{"formula": "WSSe", "sg": "P3m1", "case": "sheet, 1 layer", "xc": "PBE", "remark": "doubtful", "CBM depth below vacuum [eV]": 3.94}
{"formula": "Ga2PAs", "sg": "R3m, #160", "case": "neutral phosphorus monovacancy (VP) (site 2 of 2), 32-atom cell, from the pure elements", "xc": "LDA", "remark": "doubtful: it includes the strain energy of another functional's geometry", "ΔEf [eV]": 3.27}